Rh (rhodium) [Fm3̄m, cubic], (111) cleavage through a layer of substitutional Fe on Rh sites, Γ_Fe = 4.0 nm⁻² (1 per 4 primitive 2D cells), cell charge q = 0, cleaved between atomic planes spaced by 2.19 Å by PBEsol on rescaled r²SCAN geometries (remark: the same calculation in r2SCAN missed its lab check) → change in relaxed work of separation per Fe atom (bulk-to-surface segregation energy, negative if embrittling) 0.00 eV, relative change in relaxed W_sep vs. the pure crystal 0.0 %